First-principles data

r2SCAN with semicore states gives an In atom (bonded to 5 O at 2.11 to 2.28 Å) in glassy InGaZnO4 (quenched sample no. 8, free of defects) (remark: such values missed their lab check, which had only other elements; a learned potential made the glass) a ¹¹⁵In NQCC (C_Q) of 262 MHz.
r2SCAN predicts that Zr on Hf's site at the I2 stacking fault on (0001) in Hf [#194] has a nearest-neighbour distance of Zr at the site closest to the fault plane of 3.157 Å, a shortest interatomic distance to Zr at a site far from the fault of 3.136 Å and a relaxation volume far from the fault of 1.1 Å^3.
scalar-relativistic PBE0 gives a single gas-phase pair of neutral K and Ir atoms (state: lowest found, energy reference: free atoms) (remark: not checked against measurements; lacks spin-orbit coupling, which matters here) an interaction energy at a separation of 1.6 Å of 7.170 eV, an interaction energy at a separation of 1.8 Å of 2.158 eV, an interaction energy at a separation of 2 Å of 0.196 eV and an interaction energy at a separation of 2.2 Å of -0.834 eV.
r2SCAN predicts that Ca-substituted polar orthorhombic ZrO2 with Ca on 3.12% of cation sites and 1.56% of the O sites vacant to compensate it ((111) film, -1% biaxial strain, Zr31CaO63 SQS cell, single domain, axis 1 = long axis, axis 3 ∥ P (fluorite reference)) (remark: not checked against measurements) has an elastic stiffness coefficient c11 (Voigt notation) of 368 GPa, an elastic stiffness coefficient c22 (Voigt notation) of 380 GPa, an elastic stiffness coefficient c33 (Voigt notation) of 377 GPa, an elastic stiffness coefficient c23 (Voigt notation) of 129 GPa, an elastic stiffness coefficient c13 (Voigt notation) of 117 GPa and an elastic stiffness coefficient c12 (Voigt notation) of 148 GPa.
r2SCAN+rVV10//rev-vdW-DF2 predicts that an adlayer of EtCp on Ru(10-15) (1.35 nm² cell) (remark: not checked against measurements; a forced packing, past saturation) has an average formation energy per adsorbed species at 3.7 per square nanometre, relative to CH4 and H2 in the gas phase of 6.05 eV and an average formation energy per adsorbed species at 4.4 per square nanometre, relative to CH4 and H2 in the gas phase of 6.63 eV.
optB88-vdW//r2SCAN+rVV10 predicts that the reaction SiH2I2 → SiHI2* + H* at a full inhibitor layer of butanethiol (bound by BuSH → C4H9S* + ½ H2; 6.1 per nm²) on pristine Cu(111) (surface cell area 1.48 nm²) (remark: not checked against measurements; other bonds change too; the inhibitors move aside, over an unknown barrier) has a reaction energy from the separated reactants to the adsorbed products of 1.94 eV.
ωB97M-V//ωB97X-D3(BJ) predicts that the gas-phase dissociation ZnMe2(PMe3)⁺ → ZnMe(PMe3)⁺ + CH3 (remark: not checked against measurements) has a dissociation energy (T = 0 K) of 0.32 eV.
ωB97M(2)//PBE0-D3(BJ) predicts that the gas-phase reaction SeHEt → Se + C2H6 (remark: not checked against measurements) has a reaction enthalpy ΔH_r at T = 298 K of 156.1 kJ mol⁻¹.
LAK on r2SCAN geometries gives an In atom (bonded to 6 O at 2.12 to 2.27 Å) in a-In–Ga–Zn–O with cation ratio In:Ga:Zn = 3:2:1 (quenched sample no. 2, free of defects) (remark: such values missed their lab check, which had only other elements; a learned potential made the glass) a ¹¹⁵In NQCC (C_Q) of 155 MHz.
PBE0-D3(BJ)//ωB97X-D3(BJ) gives the post-reactive complex in the gas-phase abstraction reaction of TaBr5 with CH3 to give TaBr4 and CH3Br (doublet state) (remark: not checked against measurements; strong spin-orbit coupling is left out) a H(298 K) − ΣH(free reactants, 298 K) of -55.5 kJ mol⁻¹.
r2SCAN gives an O atom (bonded to 1 In and 3 Zn; 2.53 Å from the defect) at interstitial H (charge -1; as H on metal; nearest metals Zn at 1.6 Å, In at 1.9 Å, Zn at 2.4 Å, Zn at 2.7 Å and In at 2.8 Å) in a-In-Zn-O (cation ratio In:Zn = 1:1) (remark: such values missed their lab check; a learned potential made the glass; usually not the lowest form at this charge) a ¹⁷O quadrupole coupling constant (C_Q) of -1.83 MHz and an EFG asymmetry parameter η of 0.34.
r2SCAN predicts that Cl trapped at a vacancy of Si in Si2Ti [#70] (5 Ti and 9 Si around the chlorine atom) has a smallest ħω of the three localized Cl modes in a rigid host lattice of 28 meV, a Cl LVM energy (middle of 3 modes, fixed host) of 29 meV and a vibrational quantum hν of Cl in a rigid host (stiffest of three modes) of 31 meV.
ωB97M-V/SMD//B3LYP-D4 predicts that the Si(NH2)2F-NHSiH3 + H3PO4 reaction in water (Si–N bond breaking, silicon nitride cluster model) (with 6 extra explicit water molecules and 1 M etchant, via an associative route) (remark: this method missed its lab check; probably overstates the barrier, as another protonated group would leave first; ωB97M-V's Si-N barriers are far below those from measured etch rates) has a Gibbs free energy barrier at 25 °C (largest rise from the reactants or any preceding minimum) of 31.7 kJ mol⁻¹ and a log10(k_Eyring/s⁻¹) per bond at 25 °C with 1 mol/L etchant of 7.2.
ωB97X-D3(BJ) gives gaseous MoCl3Br⁻ (quartet, anion of: bromotrichloromolybdenum) a widest angle at molybdenum between two Mo–Cl bonds of 115 °.
HSE06 predicts that a silicon vacancy complexed with phosphorus substituting for silicon in β-N4Si3 (most stable configuration of each charge state) (remark: not checked against measurements) has a lowest eigenvalue of the elastic dipole tensor in charge state -3, with the Fermi level at the VBM (positive for lattice expansion) of -4.6 eV, a middle of the three eigenvalues of the elastic dipole P, charge state q = -3, Fermi level pinned at the VBM, P > 0 for expansion of 5.9 eV and a most positive principal value of the elastic dipole tensor for charge state -3, Fermi level pinned at the VBM (positive for an expansive defect) of 14.4 eV.
a collision-limit estimate on PBE0-D3(BJ) predicts that the gas-phase reaction [AlMe2(OiPr)]2 → 2 AlMe2(OiPr) (remark: not checked against measurements) has a log10 of the upper-bound first-order rate constant (s⁻¹) in the high-pressure limit at 200 °C of -6.8, a log10 of the upper-bound first-order rate constant (s⁻¹) in the high-pressure limit at 300 °C of -2.1 and a log10 of the upper-bound first-order rate constant (s⁻¹) in the high-pressure limit at 400 °C of 1.2.
ωB97M-V//ωB97X-D3(BJ) predicts that the breakup of the free negative ion AlHCl⁻ into AlCl⁻ and H fragments (remark: not checked against measurements) has a dissociation energy (T = 0 K) of 2.98 eV.
harmonic transition-state theory on RPBE//rev-vdW-DF2 gives C–O bond scission of adsorbed CO to C* and O* on Co(0001) a log10 of the forward rate coefficient in s⁻¹ at 200 °C of -15.5, a log10 of the forward rate coefficient in s⁻¹ at 300 °C of -10.7, a log10 of the forward rate coefficient in s⁻¹ at 400 °C of -7.3, a log₁₀(k_−1/s⁻¹), reverse step, per site with θ = 1 for each reacting adsorbate, T = 300 °C of -1.0 and a log10 of the reactive uptake coefficient per gas-surface collision at T = 300 °C of -16.0.
r2SCAN predicts that an O atom (bonded to 2 In, 1 Ga and 1 Zn; 3.69 Å from the defect) at interstitial H (charge +1; as a hydroxyl; nearest metals Zn at 2.4 Å, In at 2.7 Å, Ga at 2.8 Å, In at 2.8 Å and Zn at 3.0 Å) in a-In–Ga–Zn–O with cation ratio In:Ga:Zn = 5:1:3 (remark: such values missed their lab check; a learned potential made the glass) has a ¹⁷O quadrupole coupling constant (C_Q) of -1.21 MHz and an EFG asymmetry parameter η of 0.63.
transition-state theory on HSE06-D3(BJ)//r2SCAN+rVV10 predicts that the reaction Si2H5* + H* → SiH2* + SiH4(g) (elimination from an adsorbed fragment; the group's SiH3 leaves with the other site's H) at two neighbouring rebonded atoms at a step's foot (Si-Si2H5 and Si-H) on otherwise hydrogen-covered silicon (001)-(2×1) surface with SB steps in the rebonded configuration (4.73 nm² supercell) (remark: not checked against measurements) has a log10 k (k in s⁻¹) at 400 °C of -7.4, a log10 k (k in s⁻¹) at 600 °C of -3.0, a log10 k (k in s⁻¹) at 800 °C of -0.2 and a log10 k (k in s⁻¹) at 1000 °C of 1.6.
r2SCAN+rVV10//rev-vdW-DF2 gives the reaction MoO(OH)Cl2* → MoOCl2* + OH* on Mo(111) (remark: the same calculation in rev-vdW-DF2 missed its lab check) an intrinsic activation energy of the surface step, from the adsorbed reactant of 0.52 eV.
LAK on r2SCAN geometries predicts that an O atom (bonded to 3 In and 1 Ga; 3.74 Å from the defect) at an O vacancy (charge 0; the missing O was bonded to 1 In and 2 Ga; nearest metals Ga at 2.0 Å, In at 2.1 Å, Ga at 2.3 Å, In at 2.4 Å and In at 3.2 Å) in amorphous In-Ga oxide (In:Ga = 2:1) (remark: such values missed their lab check; a learned potential made the glass) has a ¹⁷O quadrupole coupling constant (C_Q) of -1.59 MHz.
r2SCAN+rVV10//rev-vdW-DF2 gives solid Ga2(C11H24Te2)Cl6 (C11H24Te2 has SMILES CC(C)(C)[Te]CCC[Te]C(C)(C)C) (molecular crystal, space group P-1, Z = 2 in the primitive cell) (remark: the same calculation in rev-vdW-DF2 missed its lab check on differences between like compounds) a sublimation energy excluding zero-point and thermal contributions of 199.0 kJ mol⁻¹ and a solid-to-gas enthalpy change at 298 K of 193.5 kJ mol⁻¹.
r2SCAN with semicore states gives an O atom (bonded to 2 Ga and 1 Zn at 1.84 to 2.02 Å) in a-Ga-Zn-O (cation ratio Ga:Zn = 1:1) (quenched sample no. 2, free of defects) (remark: such values missed their lab check; a learned potential made the glass) a ¹⁷O quadrupole coupling constant (C_Q) of 5.34 MHz.